DFT results

cubic Zr₄Re₂N (Fd3̄m) / DFT (r2SCAN) / density: 10.42 g/cm³ / energy above competing phases: 68 meV/atom / cohesive energy: 6.82 eV/atom / states at Fermi level: 0.62 per eV per atom
tetragonal KCuO (I4/mmm) / r2SCAN+U / formation energy: -1.2 eV per atom
monoclinic Sb₂AsS₂ (C2/m) / HSE06+D3 / calculated band gap: 0.4 eV
tetragonal magnesium germanium phosphide (MgGeP₂) (I4̄2d) / r2SCAN+rVV10 with independent particles and HSE06's gap, at long wavelengths / long-wave birefringence by independent particles: 0.042 / long-wave refractive index by independent particles: 2.87
tetragonal Cu₂BeGeS₄ (I4̄2m) / hybrid DFT (HSE06) / calculated least direct gap: 1.73 eV / calculated band gap with spin-orbit coupling: 1.64 eV / density: 4.03 g/cm³ / energy above competing phases: 18 meV/atom
monoclinic zinc tungstate (ZnWO₄) (P2/c), gap: HSE06, wavelength: 589, thickness: 500 / r2SCAN with independent particles and HSE06's gap / spread of the onset of absorption between polarisations: 0.24 eV / absorption coefficient at 589 nm: 0.00 per μm / limiting solar efficiency of a film 500 nm thick: 0.0 % / electronic permittivity by independent particles: 4.88 / Abbe number: 26.4
triclinic AgZn₃GaS₅ (P1) / hybrid DFT (HSE06) / electronic permittivity: 5.33 / lowest optical vibration at Γ: 50 cm⁻¹ / highest vibration at Γ, with the longitudinal shift: 385 cm⁻¹
hexagonal ScFeGe (P6̄2m) / DFT (r2SCAN) / transmittance of daylight through a film 10 nm thick: 26 % / plasmonic quality −ε1/ε2 at 633 nm: 0.00 / reflectance at 633 nm: 47 % / contrast of the reflectance between polarisations at 633 nm: 2 points / mean ε2 of the transitions between bands from 800 to 2500 nm: 38.1 / mean absorption of a small sphere in water from 700 to 1350 nm: 5.5 μm² per μm³